Computed values

a-InGaZnO₄ cooled at a rate of 270 × 10¹² K/s, Zn atom (bonded to 4 O; 2.64 Å from the defect) at an O vacancy (charge 0; the missing O was bonded to 1 In, 1 Ga and 2 Zn; nearest metals Ga at 1.5 Å, Zn at 1.8 Å, In at 2.3 Å, Zn at 2.6 Å and Ga at 3.4 Å) by r²SCAN (remark: such values missed their lab check; a learned potential made the glass; the structure isn't a minimum in HSE06; includes a lasting rearrangement of the glass) → electric quadrupole interaction constant C_Q(⁶⁷Zn) 42.0 MHz, η (EFG) 0.85